formula & system & method & shortest centre–ligand P–Cl bond distance [Å] & maximum P–Cl distance (central atom to ligand) [Å] & distance between P and O [Å] & θ_Cl-P-Cl [degrees] & min ∠Cl-P-O [degrees] & widest angle at phosphorus between P–Cl and P–O bonds [degrees] \\
\hline
gaseous PCl2(OtBu)⁺ & doublet, cation of: (tert-butoxy)dichlorophosphine & ωB97X-D3(BJ) & 1.952 & 1.968 & 1.524 & 109 & 108 & 114 \\
gaseous PCl2(OEt)⁺ & doublet, cation of: dichloro(ethoxy)phosphine & ωB97X-D3(BJ) & 1.946 & 1.962 & 1.537 & 111 & 108 & 112 \\